Calculations on extra O atom at an interstitial site near the amorphous Al2O3/amorphous In3GaZn2O8 interface (5.0 Å into the amorphous Al2O3 from interface 2, bonded to 2 Al + 1 O at charge 0, bonded to 3 Al at charge -2) with HSE06 (remark: one site in one model; a metastable level; its depth differs with its charge; this method missed its lab check) yield a transition level above valence band of amorphous In3GaZn2O8 (0/-1) of 2.17 eV, a transition level below conduction band of amorphous In3GaZn2O8 (0/-1) of 0.09 eV, a transition level above valence band of amorphous Al2O3 (0/-1) of 2.43 eV, a transition level below conduction band of amorphous Al2O3 (0/-1) of 3.00 eV, a transition level above valence band of amorphous In3GaZn2O8 (-1/-2) of 0.93 eV and a transition level below conduction band of amorphous In3GaZn2O8 (-1/-2) of 1.33 eV.
Calculations on N_O defect near the interface between amorphous HfO2 and the amorphous In3GaZn2O8 beneath it (0.5 Å into the amorphous In3GaZn2O8 from interface 1, at a site bonded to 1 Ga + 1 Hf + 1 Zn) with TASK (remark: one site in one model; the glass itself may hold the carrier; includes a wider rearrangement of the stack; the same calculation in HSE06 missed its lab check) yield a transition level above valence band of amorphous In3GaZn2O8 (0/-1) of 0.91 eV.